Computed values

Ir2LaTi2 (I4/mmm) / r²SCAN / reflectance (λ = 450 nm): 38 % / reflectance (λ = 550 nm): 49 % / reflectance (λ = 633 nm): 53 % / reflectance (λ = 650 nm): 54 %